Computed values

the cesium rubidium potassium selenide CsRbK2Se6 in Cm, No. 8 was studied in PET-OMat-S+D3(BJ) (machine-learned potential), where its polycrystalline shear wave velocity equals 1.496 km s⁻¹ and its θD from the mean sound velocity equals 155.6 K. Within DFT (r2SCAN), the vanadium niobium oxide VNbO4 in I41md, No. 109 is found to have a formation enthalpy of -2.82 eV per atom. Within DFT (PBEsol), a (0001)-oriented surface of low quartz (SiO2) (10.9 Å thick film) is found to have an ionisation energy of 8.36 eV. Measurements on SiO2 (amorphous) find an ionisation energy of 9.4 eV. SnSi2Ge3(010) in Imm2, No. 44 (H-terminated 6.1 Å slab) was studied in DFT (PBEsol), where its surface energy referenced to the bulk and molecular H2 equals 0.265 J/m2. PdRuGeSi(100) in P21, No. 4 (14.4 Å thick film) was studied in DFT (r2SCAN), where its electronic density of states near the Fermi level (within about 0.2 eV) equals 0.280 states/eV per atom. Within DFT (PBE), L12 Fe3Pt(111) in Pm-3m, No. 221 (6.5 Å thick film) is found to have an E_vac − EF of 4.82 eV. Ga3N2As in Imm2 was studied in MACE-MPA-0 (machine-learned potential), where its formation enthalpy equals -0.21 eV per atom. Within vdW-DF-cx, a (11-20)-oriented surface of RuPt intermetallic in P-6m2, No. 187 (6.8 Å thick film) (remark: doubtful: it includes the strain energy of another functional's geometry) is found to have a surface energy γ of 2.91 J/m2. Neutral V_Te in Cu3TeS3Cl in Cm, No. 8 (32-atom supercell at +0.5% equibiaxial strain parallel to (11-20), pure elements as reservoirs) was studied in RPBE (remark: doubtful: it includes the strain energy of another functional's geometry), where its ΔEf equals 1.23 eV. Within PET-OMAD-S (machine-learned potential), HfZr2TiSi4 in Pm is found to have a formation enthalpy of -0.94 eV per atom. Within r²SCAN+D4, BiNaSSe(11-20) in R3m, No. 160 (8.2 Å thick film) is found to have an ionisation energy of 4.98 eV. A 2D sheet of Sb2SeS2 was studied in DFT (PBE), where its ionisation energy equals 5.92 eV. Within DFT (PBEsol), the (11-20) surface of NaBeAs in P63/mmc (7.6 Å film) is found to have a CBM depth below vacuum of 3.05 eV. Within WC, the tantalum niobium nitride TaNb5N6 in P-62m, No. 189 is found to have an electronic density of states near the Fermi level (within about 0.4 eV) of 0.200 states/eV per atom. the vanadium cobalt nickel silicide V2CoNiSi2 in P-4m2, No. 115 was studied in DFT (r2SCAN) (remark: doubtful), where its electronic density of states near the Fermi level (within about 0.4 eV) equals 0.529 states/eV per atom and its spin polarization near the Fermi level equals 76.35 %. SiGeC2O8 in P1 was studied in HSE06@PBE, where its computed E_gap equals 6.80 eV.